Simulation summary

Task: estimate the harmonic transition-state theory on RPBE//rev-vdW-DF2 result for the reaction Mo(PhEt)2* → Mo(cyclo[C(CHCH3)CHCHCHCHCH])(PhEt)* + H* on Mo(321) precovered with 7.8 O per nm² (1.67 nm² cell, PhEt: ethylbenzene) (remark: may be too fast, as any rise to the separated fragments isn't counted).
Answer: log10 of the reaction probability per collision from the gas (300 °C, if the layer doesn't block it) -18.2